Simulation summary

1. Ge4Si3C [R3m]: GFN1-xTB (tight binding) density of states within about 0.4 eV of the Fermi level 0.129 states/eV per atom
2. Ru2IrWO8 [P2/m, no. 10]: PBEsol density of states within about 0.4 eV of the Fermi level 0.622 states/eV per atom
3. AlTi [Pmmm, no. 47]: LDA density of states within about 0.4 eV of the Fermi level 0.983 states/eV per atom
4. Nb2Hf3CN4 [R-3m, no. 166]: r2SCAN density of states within about 0.4 eV of the Fermi level 0.330 states/eV per atom
5. Ni6PGaSn [P-6, no. 174]: LDA density of states within about 0.4 eV of the Fermi level 0.285 states/eV per atom, energy of mixing from Ni6PSn2 and Ni6PGa2 in the P-62m structure -2.396 meV/atom
6. ordered InP0.5Sb0.5 [R3m, no. 160], Se substituting for Sb, 1 out of 7: LDA density of states within about 0.4 eV of the Fermi level 0.141 states/eV per atom
7. AlNb [Cmmm, no. 65]: SCAN density of states within about 0.4 eV of the Fermi level 0.483 states/eV per atom
8. WMoN2 [P63/mmc], O substituting for N, 25% O: LAK density of states within about 0.4 eV of the Fermi level 0.411 states/eV per atom
9. L21 AlFeCo2, Mn substituting for Fe, 1 out of 8: PBE density of states within about 0.4 eV of the Fermi level 0.411 states/eV per atom, net spin moment of the cell 38.99 μB, largest spin moment on one atom 2.944 μB
10. Ti2ZrHfGe4Si4 [C222, no. 21]: LDA density of states within about 0.4 eV of the Fermi level 0.367 states/eV per atom
11. Al2GaIn3As2Sb4 [C2, no. 5]: PBEsol density of states within about 0.4 eV of the Fermi level 0.382 states/eV per atom
12. MoNbGe4 [Pmc2_1, no. 26], neutral Mo vacancy defect, 24-atom simulation cell: PBE density of states within about 0.4 eV of the Fermi level 0.426 states/eV per atom
13. VMoS4 [Pmma, no. 51]: r2SCAN (remark: doubtful) density of states within about 0.4 eV of the Fermi level 0.443 states/eV per atom
14. ordered Sn0.875Ge0.125 [P-43m, no. 215]: PBE+D3(BJ) density of states within about 0.4 eV of the Fermi level 0.101 states/eV per atom
15. SiC [C2]: GFN1-xTB (tight binding) density of states within about 0.4 eV of the Fermi level 0.211 states/eV per atom
16. WNbS2Se2 [P3m1, no. 156]: r2SCAN+SOC density of states within about 0.4 eV of the Fermi level 0.371 states/eV per atom
17. ordered Zr0.5Ti0.5N [C2/m, no. 12], neutral Ti vacancy defect (site 2 of 2), 24-atom simulation cell: PBEsol density of states within about 0.4 eV of the Fermi level 0.334 states/eV per atom
18. PtAu [R-3m], neutral Au interstitial, 32-atom cell: PBEsol (remark: doubtful) density of states within about 0.4 eV of the Fermi level 0.661 states/eV per atom
19. ordered Hf0.75Zr0.25Al3 [Amm2, no. 38]: PBE (remark: doubtful: it relaxed to a cell whose proportions differ from the given one's by over 8%) density of states within about 0.4 eV of the Fermi level 0.264 states/eV per atom, energy of mixing from ZrAl3 and HfAl3 in the I4/mmm structure 0.036 meV/atom
20. TaTi4SiGe6 [P2, no. 3]: LAK density of states within about 0.4 eV of the Fermi level 0.441 states/eV per atom
21. cubic Laves phase Ir2La: LDA density of states within about 0.4 eV of the Fermi level 0.721 states/eV per atom
22. Sn14GeC [F-43m, no. 216]: r2SCAN+rVV10 density of states within about 0.4 eV of the Fermi level 0.209 states/eV per atom, energy of mixing from Sn7Ge and Sn7C in the P-43m structure 13.03 meV/atom
23. Al6Ni2IrRu3 [P4mm, no. 99]: SCAN density of states within about 0.4 eV of the Fermi level 0.353 states/eV per atom
24. hcp Rh [P63/mmc]: LDA density of states within about 0.4 eV of the Fermi level 1.703 states/eV per atom
25. Sn3Ge5Si4C4 [Cm, no. 8]: LAK density of states within about 0.4 eV of the Fermi level 0.260 states/eV per atom
26. Hf4CN3 [Pm-3m, no. 221]: LDA (VWN) density of states within about 0.4 eV of the Fermi level 0.287 states/eV per atom
27. NbTa2N3 [Pmm2, no. 25], neutral N vacancy defect (site 2 of 4), 24-atom simulation cell: PBEsol density of states within about 0.4 eV of the Fermi level 0.231 states/eV per atom
28. FeZr2 [I4/mcm, no. 140], neutral Fe vacancy defect, 24-atom simulation cell: r2SCAN density of states within about 0.4 eV of the Fermi level 1.037 states/eV per atom
29. MoTiSi [Ima2, no. 46], Ta substituting for Mo, 12.5% Ta substitution: r2SCAN+rVV10 density of states within about 0.4 eV of the Fermi level 0.683 states/eV per atom
30. RhLaAs [I4_1md, no. 109], Si substituting for As, 10% Si substitution: revTPSS density of states within about 0.4 eV of the Fermi level 0.595 states/eV per atom
31. MoIn [Pm-3m, no. 221]: PBEsol density of states within about 0.4 eV of the Fermi level 1.068 states/eV per atom, energy of mixing from Mo and In in the Im-3m structure 535.8 meV/atom
32. VTa2Si3C6 [P3m1, no. 156]: PBE density of states within about 0.4 eV of the Fermi level 0.396 states/eV per atom